{"formula": "F_i point defect near the interface of a-HfO2 on a-InGaZn4O7", "case": "depth of 0.4 Å in amorphous InGaZn4O7 from interface 2, 2 Hf neighbor(s) in charge state +1, 1 Hf neighbor(s) in charge state -1", "xc": "DFT-r2SCAN", "remark": "one site in one model; shallow levels aren't counted; includes a wider rearrangement of the stack; the defect moves or rebonds away from this site; its depth differs with its charge", "stable charge state at the VBM of amorphous InGaZn4O7 [e]": 1, "stable defect charge for the Fermi level at the bottom of the conduction band of amorphous InGaZn4O7 [e]": -1}
{"formula": "interstitial N near the interface of amorphous Al2O3 on amorphous InGaZn4O7", "case": "1.7 Å into the amorphous InGaZn4O7 from interface 1, bonded to 1 Al + 2 O at charge +3, bonded to 1 O + 3 Zn at charge -1", "xc": "DFT-r2SCAN", "remark": "one site in one model; shallow levels aren't counted; a more oxidized form may be more stable; its depth differs with its charge", "stable charge state at the VBM of amorphous InGaZn4O7 [e]": 3, "stable defect charge for the Fermi level at the bottom of the conduction band of amorphous InGaZn4O7 [e]": 2}